According to PBE0-D3(BJ)//ωB97X-D3(BJ), gaseous Ni(SiCl3)Cl has an E<sub>T</sub> − E<sub>S</sub> of 12.8 kJ mol⁻¹.
At the r2SCAN+rVV10 level, wurtzite ZnS with Mg on 16.7% of the cation sites (stress-free, one quasi-random Zn40Mg8S48 cell) shows a mean Bader net atomic charge on zinc of 0.97 e, a mean Bader net atomic charge on magnesium of 1.67 e and a mean Bader net atomic charge on sulfur of -1.09 e.
At the LAK on r2SCAN geometries level, an O atom (bonded to 2 In, 1 Ga and 1 Zn; 3.98 Å from the defect) at interstitial H (charge +1; as a hydroxyl; nearest metals Ga at 2.4 Å, In at 2.6 Å, Ga at 2.6 Å, In at 2.9 Å and In at 2.9 Å) in a-In–Ga–Zn–O with cation ratio In:Ga:Zn = 3:1:1 (remark: such values missed their lab check; a learned potential made the glass) shows a ¹⁷O quadrupolar coupling constant C_Q of -2.13 MHz.
At the HSE06 on r2SCAN geometries level, an O atom (bonded to 1 In, 1 Ga and 2 Zn; 2.79 Å from the defect) at an O vacancy holding one H (charge +1; as H on metal; the missing O was bonded to 1 In, 1 Ga and 1 Zn; nearest metals Zn at 1.9 Å, In at 2.2 Å, In at 3.0 Å, Zn at 3.1 Å and Zn at 3.1 Å) in a-In–Ga–Zn–O with cation ratio In:Ga:Zn = 2:1:3 (remark: such values missed their lab check; a learned potential made the glass; includes a lasting rearrangement of the glass) shows a ¹⁷O quadrupolar coupling constant C_Q of 1.06 MHz.
According to rev-vdW-DF2, an ordered monolayer of the carboxylic acid C3H6O2 (R-COOH → RCOO* + H*, R = ethyl, H* on a surface anion) on clean rutile TiO<sub>2</sub>(110) slab (coverage 2.61 molecules nm⁻², 1 per surface cell) (remark: this kind of calculation missed its lab check; sensitive to the slab's thickness; such changes were mostly too negative) has a Φ<sub>coated</sub> − Φ<sub>uncoated</sub> (step in E<sub>vac</sub> at zero band bending) of -1.64 eV.
At the r²SCAN level, the 12 non-hydroxyl O atoms (those within 4 Å of the defect) at interstitial H (charge +1; as a hydroxyl; nearest metals Ga at 2.4 Å, Ga at 2.4 Å, Ga at 2.6 Å, Ga at 2.9 Å and Ga at 2.9 Å) in amorphous gallium-zinc oxide (2:1 Ga:Zn) (remark: not checked against measurements; a learned potential made the glass; includes a lasting rearrangement of the glass; without the cell's charged background, about 0.2 eV higher per unit of positive charge) shows an average initial-state O 1s BE shift vs. the same atoms in the defect-free cell of -0.12 eV.
At the binary-encounter-Bethe (BEB) theory on G0W0 levels//ωB97X-D3(BJ) level, gaseous Te(CF3)2 (name: bis(trifluoromethyl)tellurium) (remark: not checked against measurements) shows a peak position of the electron-impact ionization cross section of 100 eV.
According to r2SCAN on HSE06 geometries, a N dopant on an O site paired with a N dopant on an O site in α-quartz GeO<sub>2</sub> (P3<sub>1</sub>21) (charge +1, spin 1/2, about C1 symmetry, nucleus: O with 2 Ge at 1.73 to 1.74 Å, 3.84 Å from the atom with the most spin) (remark: in a test radical the isotropic part was over 25% off the all-electron value) has a ¹⁷O A<sub>iso</sub> of -3.63 MHz and a ¹⁷O anisotropic hfi parameter (A∥ − a)/2 of -3.32 MHz.
At the harmonic transition-state theory on rev-vdW-DF2 level, the reaction MoOCl4* → MoCl4* + O* on Si-terminated tetragonal MoSi2(112) precovered with 6.5 CH3 per nm² (1.24 nm² cell) (remark: this method missed its lab check on clean surfaces' barriers; the surface itself rearranges; the layer rearranges into a higher form than its reference, and a lower one may exist; an adsorbed state may be short-lived; the layer has a lower arrangement that the search missed; the saddle has no imaginary mode on a rigid slab; may include a further rebuilding of the surface; may be too fast, as any rise to the separated fragments isn't counted) shows a log10(k<sub>1</sub>/s⁻¹), forward step, T = 200 °C of -2.8, a log10(k<sub>1</sub>/s⁻¹), forward step, T = 300 °C of 0.1 and a log10(k<sub>1</sub>/s⁻¹), forward step, T = 400 °C of 2.1.
According to harmonic transition-state theory on RPBE//rev-vdW-DF2, the bond-breaking step HCOOH* → HCOO* + H* on fluorine-precovered rhodium (111), 9.9 F nm⁻² (A = 1.01 nm²) (remark: the barrier may be too high, as the path starts above the reactants' lowest state; any barrier to entering the layer is left out) has a log10 of the reactive uptake coefficient at 300 °C, excluding site blocking by the layer of -15.5.
At the HSE06 on r2SCAN geometries level, an W atom inserted into amorphous Si<sub>3</sub>N<sub>4</sub> (ground-state site in each structural model, averaged over models) (remark: not checked against measurements; a learned potential made the glass; the guest binds to a flaw of the glass in some cells) shows an ε(4+/3+) − E<sub>v</sub> of 0.85 eV, an ε(3+/2+) − E<sub>v</sub> of 1.02 eV and an ε(2+/0) − E<sub>v</sub> of 1.91 eV.
According to HISS + transition-state theory with a kT/h prefactor, Si dangling bond back-bonded to one Ge, one O and one Si near the interface of HfO<sub>2</sub>/SiO<sub>2</sub> on Si<sub>0.5</sub>Ge<sub>0.5</sub>(001) pseudomorphically strained to Si (0.7 Å into the Si0.5Ge0.5 from interface 1, the upper (001) face of Si0.5Ge0.5 against SiO2, total charge +1, reaction: Si-H + H in a bond of the channel → bare Si + H2) (remark: one path at one site in one model; the same calculation in HSE06 missed its lab check) has a common logarithm of the forward rate coefficient in s⁻¹, with zero-point correction, at 125 °C of 1.9, a common logarithm of the forward rate coefficient in s⁻¹, with zero-point correction, at 400 °C of 6.7, a log10 of the backward rate constant in s⁻¹, including ZPE correction, at 125 °C of 3.1 and a log10 of the backward rate constant in s⁻¹, including ZPE correction, at 400 °C of 7.3.